Computed values

Compound  Space group  Functional  Isotropic shear modulus μ (Hill approximation) [GPa]  Aggregate Young's modulus Y (VRH) [GPa]  C11 [GPa]  C12 [GPa]  C13 [GPa]  C33 [GPa]
In3Ga3P5As  P3m1  GFN1-xTB (tight binding)  25.74  68.49  103.0  49.34  42.88  131.4